[r2SCAN ΔSCF on r2SCAN+rVV10 geometries] Si(100)-(2×1), with one Cl on each dimer atom, surface Si atom (bonded to 3 Si, and to C of the adsorbate; 1.9 Å below the adsorbate-free surface's top heavy atom) beside reacted AlMe2Cl (split into CH3AlCl2 (with Cl from the slab, with no bond to the surface) and CH3 (on Si)), coverage 0.85 per nm² (remark: its lab check passed, but had no case like this; other products may be lower): silicon 2p3/2 ionisation energy referred to the adsorbate-free surface's vacuum level after calibration against a single measured line = 105.15 eV, binding energy offset of the silicon 2p3/2 photoemission peak from the substrate's own peak = 0.22 eV, Si 2p3/2 XPS shift due to initial-state effects, measured from the substrate's own peak = 0.01 eV, relaxation contribution to the Si 2p3/2 chemical shift with respect to the substrate peak = 0.21 eV
[PBEsol ΔSCF on r2SCAN+rVV10 geometries] TMS-functionalized α-cristobalite SiO2(101) with 2.4 O-TMS and 2.4 OH per nm², surface Si atom (bonded to O and 2 C, and to O of the adsorbate; 1.3 Å below the adsorbate-free surface's top heavy atom) beside reacted N2O (turned into CH3N2O (with CH3 from the slab, on Si)), coverage 0.61 per nm² (remark: its lab check passed, but had no case like this; one of several forms of this termination; other products may be lower): silicon 2p3/2 ionisation energy referred to the adsorbate-free surface's vacuum level after calibration against a single measured line = 106.35 eV, binding energy offset of the silicon 2p3/2 photoemission peak from the substrate's own peak = -1.23 eV
[RPBE ΔSCF on r2SCAN+rVV10 geometries] bare Pnma-NiSi(010) (shortest cell edge along b), surface Si atom (bonded to 4 Ni and Si, and to Si of the adsorbate; 0.1 Å above the adsorbate-free surface's top heavy atom) beside reacted SiF4 (split into F3Si (on Si) and F (on Si)), coverage 0.89 per nm² (remark: its lab check passed, but had no case like this; the thin slab distorts; the surface is metastable, as it has a lower form; other products may be lower): EB(Si 2p3/2) (EF = 0, calibrated to one experimental line) = 99.16 eV, binding energy offset of the silicon 2p3/2 photoemission peak from the substrate's own peak = -0.51 eV